{"compound": "B_Si at the a-Hf0.50Si0.50/Si contact (plane 2, site 1, 4 Si neighbours, sample 1)", "method": "r2SCAN (VASP, relaxed, spin orbit: False)", "segregation energy from the bulk [eV]": -0.667, "shift of the electron barrier [eV]": 0.355, "volume added by the dopant [Å³]": -10.9}
{"compound": "sample 4 of the Si0.5Ge0.5/amorphous Ni0.50(Si,Ge)0.50 junction with Si replaced by In at site 4 of plane 2 (neighbour shell of 1 Ni, 2 Ge and 2 Si)", "method": "a tunnelling model on HSE06 + SOC", "log10 of the contact resistivity in Ω cm²": -9.05}